Calculated properties

Task: estimate the r2SCAN result for MoCs4O5 (I4, no. 79) (remark: without LO-TO splitting).
Answer: highest zone-center phonon frequency 803 cm⁻¹

Task: estimate the r2SCAN result for K2SbO6P (Cmcm, no. 63).
Answer: theoretical band gap 3.4 eV

Q: What does r2SCAN+rVV10 give for Cs3S4I9 (P2, no. 3)?
A: The formation energy is -0.7 eV per atom.

Q: What does r2SCAN+rVV10 give for alpha-LiAlH4 (P21/c)?
A: The net magnetic moment is 0.0 μB per atom.

Q: What does r2SCAN give for ReTaO6 (R3, no. 146) (remark: without LO-TO splitting)?
A: The highest zone-center phonon frequency is 1049 cm⁻¹.

Q: What does r2SCAN give for HgCu2S3 (Imm2, no. 44)?
A: The net magnetic moment is 0.0 μB per atom.

Task: estimate the r2SCAN+rVV10 result for MgNa2P (P4/nmm, no. 129).
Answer: least plasma energy over polarisations 0.52 eV, share of sunlight that a flat surface absorbs 66 %, plasmonic quality −ε1/ε2 at 633 nm 0.00 and reflectance at 633 nm 26 %

Q: What does anisotropic Eliashberg theory in PBEsol give for B1 zirconium mononitride?
A: The superconducting temperature by anisotropic Eliashberg theory is 8.9 K.
Experiment gives ZrN (Fm-3m) a superconducting temperature of 9.8 K (B1 (NaCl), maximum reported, may be off-stoichiometric).

Task: estimate the r2SCAN+rVV10 with independent particles and HSE06's gap, where absorption reaches 1 per μm result for NbNaOF4 (Cc, no. 9).
Answer: photon energy at which absorption reaches 1 per μm 6.22 eV

Q: What does r2SCAN give for Al5CuZr3 (P-3m1, no. 164)?
A: The net magnetic moment is 0.0 μB per atom.

Q: What does r2SCAN give for ThIn3 (Pm-3m)?
A: The net magnetic moment is 0.0 μB per atom.

Q: What does PBEsol give for titania (C2/m, no. 12)?
A: The density is 4.06 g/cm³.
Experimentally, TiO2 (tetragonal) has a density of 4.25 g/cm³ (theoretical (fully dense)).